HSEsol gives a Cu_Mg center (site 1 of 2) in Mg2SnGeN4 (#7) (12.5% Cu doping) (remark: doubtful) a calculated largest gap near E_F of 1.858 eV.